Computed values

We ran transition-state theory on rev-vdW-DF2//r²SCAN+rVV10 on the reaction [C11H19O2]* + Mo(CO)6 → [C11H19O2]Mo(CO)5* + CO at a full inhibitor layer of 2,2,6,6-tetramethyl-3,5-heptanedione (enol) (bound by Hthd + OH* → C11H19O2* + H2O; 1.4 per nm²) on amorphous SiO2 with 4.1 OH/nm² (1.45 nm² cell, gas at 10 Pa) (remark: not checked against measurements; an unconfirmed saddle; one patch of a glass that a learned potential made; the reference layer relaxed to a lower form; the slab has a lower form; with estimated vibrations) and found that its log10 of the net rate per site in s⁻¹, ignoring competing reactions (150 °C) is -20.2, its log10 of the net rate per site in s⁻¹, ignoring competing reactions (250 °C) is -16.4 and its log10 of the net rate per site in s⁻¹, ignoring competing reactions (350 °C) is -13.8.